DFT results

formula; system; method; remark; result
a free-standing (001) film of 2 cation layers cut from polar orthorhombic (Pca21) HfO2; polar axis c, 1×2 cell, with 1 × (O²⁻ added on the positive face and O²⁻ taken off on the negative face) per 52 Å² cell, faces named by its polarization as cut; r²SCAN+rVV10; "not checked against measurements; the film left that phase as it relaxed, and what it became depends on the search"; "mean QTAIM charge of the cations in cation plane 1 from the surface at the positive end of the polarization 2.57 e; mean QTAIM charge of the cations in cation plane 2 from the surface at the positive end of the polarization 2.57 e"
freestanding (110)-oriented ZrO2 thin film 8 cation layers thick, cut from the ferroelectric orthorhombic Pca2_1 phase; clean slab at +1.5% equibiaxial strain, polar axis along [001]; r²SCAN+rVV10; not checked against measurements; "⟨q_Bader⟩ of cations in cation layer 1 (surface layer = 1, average of both faces) 2.59 e; ⟨q_Bader⟩ of cations in cation layer 2 (surface layer = 1, average of both faces) 2.67 e; ⟨q_Bader⟩ of cations in cation layer 3 (surface layer = 1, average of both faces) 2.68 e; ⟨q_Bader⟩ of cations in cation layer 4 (surface layer = 1, average of both faces) 2.68 e"
10-cation-layer free-standing (11-20) slab of hexagonal wurtzite ZnO (P63mc); zero adsorbate coverage; r²SCAN+rVV10; not checked against measurements; "⟨q_Bader⟩ of cations in cation layer 1 (surface layer = 1, average of both faces) 1.22 e; ⟨q_Bader⟩ of cations in cation layer 2 (surface layer = 1, average of both faces) 1.26 e; ⟨q_Bader⟩ of cations in cation layer 3 (surface layer = 1, average of both faces) 1.26 e; ⟨q_Bader⟩ of cations in cation layer 4 (surface layer = 1, average of both faces) 1.27 e; ⟨q_Bader⟩ of cations in cation layer 5 (surface layer = 1, average of both faces) 1.27 e"
freestanding (100)-oriented Hf0.5Zr0.5O2 thin film 6 cation layers thick, cut from the ferroelectric orthorhombic Pca2_1 phase; polar axis: c, cation order: alternating Hf/Zr planes, biaxial strain: -1.5%, adsorbates: none; r²SCAN+rVV10; not checked against measurements; "mean QTAIM charge of the cations in cation plane 1 from the surface at the positive end of the polarization 2.58 e; mean QTAIM charge of the cations in cation plane 2 from the surface at the positive end of the polarization 2.66 e; mean QTAIM charge of the cations in cation plane 3 from the surface at the positive end of the polarization 2.66 e; mean QTAIM charge of the cations in cation plane 4 from the surface at the positive end of the polarization 2.66 e; mean QTAIM charge of the cations in cation plane 5 from the surface at the positive end of the polarization 2.66 e; mean QTAIM charge of the cations in cation plane 6 from the surface at the positive end of the polarization 2.59 e"
unsupported 6-cation-layer slab model of the rutile (P42/mnm) TiO2 (101) surface; 2 adsorbed HCl per face in a 2×1 cell (50 Å²); r²SCAN+rVV10; not checked against measurements; "⟨q_Bader⟩ of cations in cation layer 1 (surface layer = 1, average of both faces) 2.29 e; ⟨q_Bader⟩ of cations in cation layer 2 (surface layer = 1, average of both faces) 2.35 e; ⟨q_Bader⟩ of cations in cation layer 3 (surface layer = 1, average of both faces) 2.36 e"
a free-standing (-201) film of 6 cation layers cut from β (C2/m) Ga2O3; indexed on a 12.2 × 3.0 × 5.8 Å cell, 2×1 cell, with 2 × (O replaced by NH) on each face per 45 Å² cell; r²SCAN+rVV10; not checked against measurements; "⟨q_Bader⟩ of cations in cation layer 1 (surface layer = 1, average of both faces) 1.86 e; ⟨q_Bader⟩ of cations in cation layer 2 (surface layer = 1, average of both faces) 1.92 e; ⟨q_Bader⟩ of cations in cation layer 3 (surface layer = 1, average of both faces) 1.95 e"
free-standing (01-11) film of 6 cation layers cut from hexagonal (P-3m1) La2O3; 2×1 slab supercell, top and bottom each binding 3 H2O per 55 Å² cell, (hkl) in the 3.9 × 3.9 × 6.1 Å setting; r²SCAN+rVV10; not checked against measurements; "⟨q_Bader⟩ of cations in cation layer 1 (surface layer = 1, average of both faces) 2.13 e; ⟨q_Bader⟩ of cations in cation layer 2 (surface layer = 1, average of both faces) 2.09 e; ⟨q_Bader⟩ of cations in cation layer 3 (surface layer = 1, average of both faces) 2.08 e"
free-standing α-Al2O3(10-10) slab (corundum, R-3c) with 12 cation layers; orientation given for a 4.8 × 4.8 × 13.0 Å bulk cell, each surface carrying 3 adsorbed H2O per 62 Å²; r²SCAN+rVV10; not checked against measurements; "⟨q_Bader⟩ of cations in cation layer 1 (surface layer = 1, average of both faces) 2.50 e; ⟨q_Bader⟩ of cations in cation layer 2 (surface layer = 1, average of both faces) 2.51 e; ⟨q_Bader⟩ of cations in cation layer 3 (surface layer = 1, average of both faces) 2.52 e; ⟨q_Bader⟩ of cations in cation layer 4 (surface layer = 1, average of both faces) 2.52 e; ⟨q_Bader⟩ of cations in cation layer 5 (surface layer = 1, average of both faces) 2.52 e; ⟨q_Bader⟩ of cations in cation layer 6 (surface layer = 1, average of both faces) 2.52 e"
6-cation-layer free-standing (10-10) slab of hexagonal wurtzite GaN (P63mc); after in-plane lattice relaxation, areas referred to the as-cut slab, bare surfaces; r²SCAN+rVV10; not checked against measurements; "⟨q_Bader⟩ of cations in cation layer 1 (surface layer = 1, average of both faces) 1.57 e; ⟨q_Bader⟩ of cations in cation layer 2 (surface layer = 1, average of both faces) 1.61 e; ⟨q_Bader⟩ of cations in cation layer 3 (surface layer = 1, average of both faces) 1.62 e"
a free-standing (10-10) film of 5 cation layers cut from wurtzite (P63mc) AlN; bare; r²SCAN+rVV10; not checked against measurements; "⟨q_Bader⟩ of cations in cation layer 1 (surface layer = 1, average of both faces) 2.39 e; ⟨q_Bader⟩ of cations in cation layer 2 (surface layer = 1, average of both faces) 2.42 e; ⟨q_Bader⟩ of cations in cation layer 3 (surface layer = 1, average of both faces) 2.42 e"